{"compound": "copper", "space_group": "#225", "system": "atomic O_ads on the (111) face, O adsorbed in a threefold fcc hollow at the close-packed B step (triangular microfacet), coordinated to 2 edge and 1 terrace Cu, one adsorbate every 7.6 Å along the step, unreconstructed stepped (332) with 11.7 Å wide terraces", "method": "r2SCAN+rVV10 on rescaled PBEsol geometries", "remark": "not checked against measurements", "energy relative to its best terrace site [eV]": -0.29}
{"compound": "silver", "space_group": "#225", "system": "atomic S_ads on the (111) face, surface: vicinal (332) (unreconstructed), step: B (close-packed, triangular microfacet), terrace width: 13.2 Å, coverage: 1 S/8.6 Å of step, site: mid-terrace hcp hollow, coordination: 3 Ag_terrace", "method": "r2SCAN+rVV10 on rescaled PBEsol geometries", "remark": "not checked against measurements", "energy relative to its best terrace site [eV]": 0.05}